rev-vdW-DF2 gives Hf(NH2)Cp2Cl adsorbed on Hf/N-terminated HfN(100) a Bader net charge Q_ads of -1.11 e, a ΔΦ (after minus before adsorption) at one adsorbate per 1.54 nm² of 0.03 eV and a wavenumber of the stiffest harmonic adsorbate mode of 3458 cm-1.

rev-vdW-DF2 gives Al(CH3)2Cl adsorbed on Al/Rh-terminated RhAl(110) precovered with 7.9 CH3 per nm² (1.01 nm² cell) a Bader net charge Q_ads of -0.01 e, a work function shift upon adsorption of 0.47 eV and a wavenumber of the stiffest harmonic adsorbate mode of 3009 cm-1.

rev-vdW-DF2 gives CH3CH2CH/Rh(100) a Bader net charge Q_ads of -0.24 e, a ΔΦ (after minus before adsorption) at one adsorbate per 1.16 nm² of -0.42 eV and a wavenumber of the stiffest harmonic adsorbate mode of 3015 cm-1.

rev-vdW-DF2 gives Si2H6* on Co/Si-terminated CoSi(100) bearing 1.3 pre-adsorbed N,N′-diisopropylacetamidinate (iPr-amd) ligands per nm² (1.56 nm² cell, iPr-amd: N,N'-diisopropylacetamidinate) (remark: it may split as it lands) a Bader net charge Q_ads of -0.18 e, a work function shift upon adsorption of 0.22 eV and a wavenumber of the stiffest harmonic adsorbate mode of 2061 cm-1.

rev-vdW-DF2 gives Al(CH3)3 on Al-precovered (17.1 nm⁻²), Al-terminated Al3Ti(110) (1.4 nm² cell) a Bader net charge Q_ads of -0.23 e, a work function shift upon adsorption of -0.11 eV and a wavenumber of the stiffest harmonic adsorbate mode of 3016 cm-1.

r2SCAN+rVV10 gives CoCp(CO)2 adsorbed on a free monolayer of MoS2, with one top S in 16 missing (coverage 0.72 per nm², intact) (remark: at best metastable, as a reacted form is lower in r2SCAN+rVV10) a sum of the net atomic Bader charges over the adsorbate of 0.03 e and a vacuum level shift ΔE_vac due to adsorption of -0.38 eV.

rev-vdW-DF2 gives atomic H coadsorbed with a pre-existing F adlayer (7.8 atoms nm⁻²) on Si-terminated NbSi2(10-12) (1.53 nm² cell) (remark: the surface itself rearranges; the layer has a lower arrangement that the search missed) a Bader net charge Q_ads of -0.58 e, a work function shift upon adsorption of 0.01 eV and a wavenumber of the stiffest harmonic adsorbate mode of 1513 cm-1.

rev-vdW-DF2 predicts that Si2H6 adsorbed on Mo(110) already carrying 5.3 I adatoms per square nanometre (1.12 nm² cell) (remark: an adsorbed state may be short-lived; only a state on top of the layer, and a chemisorbed one may have been missed; it may split as it lands) has a Bader net charge Q_ads of -0.02 e, a work function shift upon adsorption of 0.09 eV and a wavenumber of the stiffest harmonic adsorbate mode of 2160 cm-1.

r2SCAN+rVV10 gives O3 on a β-Si3N4(10-10) substrate with NH2 and NH areal densities of 4.5 and 4.5 nm⁻², respectively (coverage 0.76 per nm², intact) (remark: the gap nearly closes, so it's sensitive to the cell and method; at best metastable, as a reacted form is lower in r2SCAN+rVV10) a sum of the net atomic Bader charges over the adsorbate of -0.58 e, a vacuum level shift ΔE_vac due to adsorption of 0.57 eV and an adsorbate spin magnetic moment from Hirshfeld partitioning (absolute value) of 0.62 Bohr magnetons.

r2SCAN+rVV10 predicts that hexafluoroacetylacetone (enol) adsorbed on bare GaN(10-10) (coverage 1.01 per nm², intact) (remark: at best metastable, as a reacted form is lower in r2SCAN+rVV10) has a sum of the net atomic Bader charges over the adsorbate of -0.42 e and a vacuum level shift ΔE_vac due to adsorption of 0.54 eV.

rev-vdW-DF2 predicts that Ti(CH3CH(CH3)O)4 adsorbed on Si-terminated C54-TiSi2(111) precovered with 7.7 CH3 per nm² (1.82 nm² cell) (remark: the surface itself rearranges; an adsorbed state may be short-lived) has a Bader net charge Q_ads of -0.02 e, a work function shift upon adsorption of -0.48 eV and a wavenumber of the stiffest harmonic adsorbate mode of 3025 cm-1.

rev-vdW-DF2 gives HCl adsorbed on Ni-terminated δ-Ni2Si(100) (axes b < a < c) precovered with 11.5 H per nm² (1.05 nm² cell) (remark: an adsorbed state may be short-lived) a Bader net charge Q_ads of 0.06 e, a work function shift upon adsorption of -0.69 eV and a wavenumber of the stiffest harmonic adsorbate mode of 2762 cm-1.

rev-vdW-DF2 gives CH3-precovered (7.9 nm⁻²), Si-terminated TaSi2(10-12) with adsorbed SiH3Cl (1.53 nm² cell) (remark: the surface itself rearranges; an adsorbed state may be short-lived; it may split as it lands; the layer has a lower arrangement that the search missed) a Bader net charge Q_ads of -0.69 e, a work function shift upon adsorption of 0.23 eV and a wavenumber of the stiffest harmonic adsorbate mode of 2234 cm-1.

rev-vdW-DF2 gives Ru(tmm)(CO)3 adsorbed on Al-terminated RuAl(100) precovered with 3.1 CH3CH(CH2)CH3 per nm² (1.61 nm² cell, tmm: trimethylenemethane) a Bader net charge Q_ads of -1.70 e, a work function shift upon adsorption of 0.41 eV and a wavenumber of the stiffest harmonic adsorbate mode of 3113 cm-1.

r2SCAN+rVV10 gives HBr adsorbed on bare Nb(110) (coverage 0.81 per nm², intact) (remark: at best metastable, as a reacted form is lower in r2SCAN+rVV10) a sum of the net atomic Bader charges over the adsorbate of -0.06 e and a Δφ upon adsorption of -0.47 eV.

rev-vdW-DF2 predicts that CH3C(CH)O on Al/Cu-terminated η2-CuAl(001) (axis setting b < c < a) has a Bader net charge Q_ads of -1.61 e, a ΔΦ (after minus before adsorption) at one adsorbate per 1.23 nm² of -0.28 eV and a wavenumber of the stiffest harmonic adsorbate mode of 3055 cm-1.

rev-vdW-DF2 gives AlH3(N(CH3)3) adsorbed on Al/Ni-terminated NiAl(110) precovered with 3.0 Me-amd per nm² (1.64 nm² cell, Me-amd: N,N'-dimethylacetamidinate) a Bader net charge Q_ads of 0.01 e, a work function shift upon adsorption of 0.03 eV and a wavenumber of the stiffest harmonic adsorbate mode of 3051 cm-1.

r2SCAN+rVV10 predicts that ZrCl4 adsorbate on Ge(110) with a complete Ge–H termination layer (coverage 0.74 per nm², intact) has a sum of the net atomic Bader charges over the adsorbate of -0.04 e and a vacuum level shift ΔE_vac due to adsorption of 0.24 eV.

r2SCAN+rVV10 predicts that acetylacetone (enol) adsorbed on AlN(10-10), with one F on each top Al and one H on each top N (coverage 1.08 per nm², intact) has a sum of the net atomic Bader charges over the adsorbate of 0.04 e and a vacuum level shift ΔE_vac due to adsorption of -1.13 eV.

r2SCAN+rVV10 predicts that Si2H6 on freestanding 1L-WSe2 (coverage 0.66 per nm², intact) (remark: some Bader basins are ill defined) has a sum of the net atomic Bader charges over the adsorbate of -0.01 e.

rev-vdW-DF2 gives Ni(cyclo[C(CHCH3)CHCHCHCH]) at the Al-terminated Ni2Al3(10-11) surface a Bader net charge Q_ads of -2.48 e, a ΔΦ (after minus before adsorption) at one adsorbate per 1.21 nm² of -0.23 eV and a wavenumber of the stiffest harmonic adsorbate mode of 3151 cm-1.

r2SCAN+rVV10 gives HBr bound to hydroxylated monoclinic ZrO2(001), areal density of bridging OH 7.5/nm² (coverage 0.93 per nm², intact) (remark: at best metastable, as a reacted form is lower in r2SCAN+rVV10) a sum of the net atomic Bader charges over the adsorbate of -0.04 e and a vacuum level shift ΔE_vac due to adsorption of 0.38 eV.

r2SCAN+rVV10 gives hexafluorobutadiene adsorbed on fluorinated rutile SnO2(110), with 4.7 terminal F and 4.7 bridging F per nm² (coverage 0.78 per nm², intact) (remark: the gap nearly closes, so it's sensitive to the cell and method) a sum of the net atomic Bader charges over the adsorbate of 0.54 e, a vacuum level shift ΔE_vac due to adsorption of -2.04 eV and an adsorbate spin magnetic moment from Hirshfeld partitioning (absolute value) of 0.55 Bohr magnetons.

rev-vdW-DF2 gives O adatom on Ru(0001) precovered with 5.9 Cl atoms per nm² (1.02 nm² cell) a Bader net charge Q_ads of -0.84 e, a work function shift upon adsorption of 0.14 eV and a wavenumber of the stiffest harmonic adsorbate mode of 489 cm-1.